Computed values

Task: estimate the rSCAN result for Ba3MgZn2B3O9F3 (space group R3) (remark: doubtful: it includes the strain energy of another functional's geometry).
Answer: mixing energy relative to BaZnBO₃F and BaMgBO₃F in the P-6 structure -1.234 meV/atom

Task: estimate the vdW-DF-cx result for Ba3Mg2ZnB3O9F3 (space group R3) (remark: doubtful: it includes the strain energy of another functional's geometry).
Answer: mixing energy relative to BaZnBO₃F and BaMgBO₃F in the P-6 structure -1.266 meV/atom